| Formula | Space group | Case | Functional | Least direct gap by G0W0 from HSE06 [eV] | Excess of the least direct gap over the band gap by G0W0 from HSE06 [eV] |
|---|---|---|---|---|---|
| K2Pt3TiI6Cl6 | No. 12 | start: HSE06 | G₀W₀@HSE06 | 2.35 | 0.05 |